Simulation summary

Compound & Symmetry & System & Theory & Remark & Surface energy [J/m²] \\
\hline
Ti3Ru & #71 & (010) surface plane, 4.4 Å film & HSEsol & doubtful: it includes the strain energy of another functional's geometry & 2.37 \\